Simulation summary

crystal & case & functional & remark & E$_{seg}$ at the most stable site (reference: most stable site in bulk Cu, negative = bound) [eV] \\
\hline
C at the Σ7 (111) twist grain boundary in fcc Cu & solute coverage of 0.86 nm⁻² & RPBE & the same calculation in r2SCAN missed its lab check & -0.46 \\